First-principles data

* the aqueous conversion of [BF(OH)2] (trigonal planar, singlet) to [BF(OH)2(H2O)] (tetrahedral, singlet), balanced by liquid water: r²SCAN-D4/SMD//B3LYP-D4 with no outer waters (remark: not checked against measurements) Gibbs energy change under standard-state conditions at 25 °C 23.6 kJ/mol
* aqueous conversion of C6H9NO6 (singlet, protonated at amine N and carboxyl O ×2) to C6H9NO6 (singlet, closed by a hydrogen bond from an acidic OH to another of its oxygens, protonated at carboxyl O ×3), ligand, in any protonation state: nitrilotriacetate: PBE0-D3(BJ)/SMD//B3LYP-D4 with no outer waters (remark: not checked against measurements) Gibbs energy change under standard-state conditions at 25 °C -2.8 kJ/mol
* the aqueous conversion of [Y(OH)3(H2O)4] (capped octahedral, singlet) to [Y(OH)3(H2O)3] (octahedral, singlet), balanced by liquid water: LC-ωPBE-D3(BJ)/SMD//B3LYP-D4 with no outer waters (remark: not checked against measurements) Gibbs energy change under standard-state conditions at 25 °C -23.2 kJ/mol
* aqueous conversion of [Zn(NH2OH)(OH)(H2O)4]⁺ (octahedral, singlet, ligand bound by 1 amine N, protonated at O on N) to [Zn(NH2OH)(OH)(H2O)3]⁺ (trigonal bipyramidal, singlet, ligand bound by 1 amine N, protonated at O on N), balanced by liquid water; ligand, in any protonation state: hydroxylamine: PBE0-D3(BJ)/SMD//B3LYP-D4 with no outer waters (remark: not checked against measurements) Gibbs energy change under standard-state conditions at 25 °C 4.0 kJ/mol
* aqueous conversion of [Pb(C2H3N3)(H2O)5]²⁺ (distorted pentagonal pyramidal, singlet, ligand bound by 1 ring N, protonated at ring N) to [Pb(C2H3N3)(H2O)4]²⁺ (square pyramidal, singlet, ligand bound by 1 ring N, protonated at ring N), balanced by liquid water; ligand, in any protonation state: 1,2,4-triazole: LC-ωPBE-D3(BJ)/SMD//B3LYP-D4 with no outer waters (remark: not checked against measurements) Gibbs energy change under standard-state conditions at 25 °C -9.8 kJ/mol
* aqueous conversion of [Ru(C2O4)(H2O)4]⁺ (octahedral, doublet, ligand bound by 2 carboxyl O) to [Ru(C2HO4)(OH)(H2O)4]⁺ (octahedral, doublet, ligand bound by 1 carboxyl O, protonated at carboxyl O), balanced by liquid water; ligand, in any protonation state: oxalate: r²SCAN-D4/SMD//B3LYP-D4 with no outer waters (remark: not checked against measurements) Gibbs energy change under standard-state conditions at 25 °C 21.7 kJ/mol
* aqueous conversion of [NbO(O2)2(H2O)2]⁻ (roughly pentagonal bipyramidal, singlet, ligand bound by 4 O) to [Nb(O2)2(OH)2(H2O)]⁻ (pentagonal bipyramidal, singlet, ligand bound by 4 O), balanced by liquid water; ligand, in any protonation state: peroxide: PBE0-D3(BJ)/SMD//B3LYP-D4 with no outer waters (remark: not checked against measurements) Gibbs energy change under standard-state conditions at 25 °C -9.0 kJ/mol
* aqueous conversion of [FeCl3(OH)]⁻ (tetrahedral, sextet) to [FeCl3(OH)(H2O)]⁻ (trigonal bipyramidal, sextet), balanced by liquid water: ωB97M-V/SMD//B3LYP-D4 with 12 explicit outer waters and a learned potential's vibrations (remark: not checked against measurements; unsure by about 10 kJ/mol) Gibbs energy change under standard-state conditions at 25 °C 11.0 kJ/mol
* aqueous conversion of [Zn(C4H5NO4)(H2O)3] (octahedral, singlet, ligand bound by 1 amine N and 2 carboxyl O) to [Zn(C4H5NO4)(H2O)4] (octahedral, singlet, ligand bound by 1 amine N and 1 carboxyl O), balanced by liquid water; ligand, in any protonation state: L-aspartate: ωB97M-V/SMD//B3LYP-D4 with 12 explicit outer waters and a learned potential's vibrations (remark: not checked against measurements; unsure by about 10 kJ/mol) Gibbs energy change under standard-state conditions at 25 °C 7.0 kJ/mol
* the aqueous conversion of [CeF4(H2O)2]⁻ (distorted octahedral, doublet) to [CeF4(H2O)]⁻ (trigonal bipyramidal, doublet), balanced by liquid water: ωB97M-V/SMD//B3LYP-D4 with no outer waters (remark: not checked against measurements) Gibbs energy change under standard-state conditions at 25 °C -6.8 kJ/mol
* aqueous conversion of [Cu(HPO4)(H2O)4] (square pyramidal, doublet, ligand bound by 1 phosphoryl O, protonated at phosphoryl O) to [Cu(HPO4)(H2O)3] (square pyramidal, doublet, ligand bound by 2 phosphoryl O, protonated at phosphoryl O), balanced by liquid water; ligand, in any protonation state: phosphate: LC-ωPBE-D3(BJ)/SMD//B3LYP-D4 with no outer waters (remark: not checked against measurements) Gibbs energy change under standard-state conditions at 25 °C -2.6 kJ/mol
* aqueous conversion of [Zn(NH3)3(H2O)3]²⁺ (distorted octahedral, singlet) to [Zn(NH3)3(H2O)2]²⁺ (trigonal bipyramidal, singlet), balanced by liquid water: r²SCAN-D4/SMD//B3LYP-D4 with no outer waters (remark: not checked against measurements) Gibbs energy change under standard-state conditions at 25 °C -12.2 kJ/mol